DFT results

Au4La3Ge4 (C2/m)
functional: r²SCAN
Fermi-level density of states: 0.33 per eV per atom

TbPdZn (P-62m)
functional: r²SCAN
Fermi-level density of states: 0.69 per eV per atom

Cu2Pd3Zr2 (C2/m)
functional: r²SCAN
Fermi-level density of states: 0.42 per eV per atom

Pb2Pt (I4/mcm)
functional: r²SCAN
Fermi-level density of states: 0.48 per eV per atom

Mn3Ta3N (I41md)
functional: r²SCAN
Fermi-level density of states: 0.41 per eV per atom

Ta4MgSe8 (P63/mmc)
functional: r²SCAN
Fermi-level density of states: 0.22 per eV per atom

MoTa2SeS5 (Cm)
functional: r2SCAN+rVV10
Fermi-level density of states: 0.44 per eV per atom

Ga2Zr (Cmmm)
functional: r²SCAN
Fermi-level density of states: 0.31 per eV per atom